## GaHg$_2$AgSe$_4$ [I-42m], substitutional Tl on the Hg site, 1/8 substitution
N12 results
substitutional energy: 0.32 eV